We ran HSE06 hybrid DFT on S substituting for Se in germanium(IV) selenide [I$\bar{4}$2d] (site fraction 1/32) and found that its substitution energy is -0.08 eV.